Computed values

Hf2 N5 Ti2 Zr1 [R3m] by LAK -> density of states within about 0.2 eV of the Fermi energy 0.342 states/eV per atom
Ru1 W1 [P-6m2] by DFT (PBE) -> density of states within about 0.2 eV of the Fermi energy 0.792 states/eV per atom, average band velocity magnitude at E_F 5.155 10⁵ m/s